Calculated properties

CuInSe₂ (R3m, No. 160) (-2% uniaxial strain parallel to [112̄0]) was studied in GGA-PBEsol, where its calculated band gap equals 0.0 eV. Experiment gives unstrained CuInSe2 (phase not stated) a band gap of 1.04 eV (bulk material).